First-principles data

formula & space group & case & method & remark & result \\
\hline
Y$_{2}$Sc$_{3}$RuSn$_{2}$ & P4/mmm, No. 123 & - & DFT (r2SCAN) & the magnetic order is undecided & site magnetic moment (max.) 0.40 μB; J$_{s}$ 0.00 T; abs(P(E$_{F}$)) 0.00 %; energy by which FM order is favored over the best competing order -1 meV per magnetic atom \\
Ca$_{4}$HfO$_{6}$ & R$\bar{3}$c, No. 167 & - & DFT (r2SCAN) & - & bulk modulus B$_{0}$ 99 GPa \\
Be$_{2}$BPN$_{4}$ & P2$_{1}$/c, No. 14 & - & DFT (r2SCAN) & - & bulk modulus B$_{0}$ 257 GPa \\
AcWN$_{3}$ & P4$_{1}$, No. 76 & elements: metals & hybrid DFT (HSE06) & - & formation energy of the most stable exchange antisite pair 7.63 eV \\
CsBa$_{4}$Sn$_{4}$ & Pmmn, No. 59 & - & r2SCAN+rVV10 & - & formation energy -0.74 eV atom⁻¹ \\
LaCu$_{4}$Al & Cmmm, No. 65 & (131) slab & DFT (r2SCAN) & - & E$_{surf}$ 1.33 J/m2 \\
Na$_{4}$LiCu$_{5}$O$_{6}$F$_{2}$ & P2$_{1}$/m, No. 11 & (001) slab & DFT (r2SCAN) & - & WF 2.99 eV \\
LaY$_{5}$W$_{4}$Sb$_{2}$O$_{24}$ & P2, No. 3 & (013) slab & DFT (r2SCAN) & - & E$_{surf}$ 0.73 J/m2 \\